{"formula": "La3Rh2CuIn3", "sg": "P-62m", "xc": "vdW-DF2", "remark": "doubtful: it includes the strain energy of another functional's geometry", "formation energy [eV per atom]": -0.59}
{"formula": "A15 SnNb3", "case": "Ca(Sn) defect, 1 in every 8 substituted", "xc": "MACE-MPA-0 (machine-learned potential)", "substitution energy [eV]": 3.21}